DFT results

Compound & System & Functional & Remark & ΔE$_{ads}$, reactive, from the gas phase (exothermic < 0) [eV] \\
\hline
InMe3 adsorbed on amorphous SiO2 with 4.1 Si-CH3 per nm² & coverage 0.69 per nm², reacted: split into InC2H6 (on O) and CH3 (on Si), 1 In-C bond opened & HSE06-D3//r²SCAN+rVV10 & not checked against measurements; one small patch, and a learned potential made the glass; other products may be lower & -1.78 \\